With PBE, we obtain for ordered AlP0.5Sb0.5 in P-4m2 (+1.2% uniaxial deformation along [100]) a lowest optical phonon at the zone centre (negative if imaginary) of 99.14 cm⁻¹.